DFT results

Compound  Space group  Case  Method  Result
P1 V2  Pnma  (210) facet  r2SCAN  specific surface energy 1.87 J m⁻²
Ru3Rh  P63/mmc  (10-10) surface  r2SCAN  electron work function 4.92 eV
Ge2 La3 Nb2  Cmcm  -  r2SCAN  formation energy -0.48 eV/atom
Cr1 Mo1 N4 Y1  Cmcm  -  r2SCAN  ρ 5.20 g/cm³; energy above the lowest-energy combination of other phases 247 meV/atom; atomisation energy per atom 5.42 eV/atom; density of states at the Fermi level 0.23 per eV per atom